DFT results

Calculations on Mn2RuCoGe2 in P-6m2 with PBEsol yield a magnetization M of 0.93 μ_B/atom.

Calculations on SnCSi6 in R3m, No. 160 (+1.5% (0001) biaxial strain) with LDA (VWN) (remark: doubtful) yield a density of states N(E) averaged over approximately E_F ± 0.2 eV of 0.092 states/eV per atom.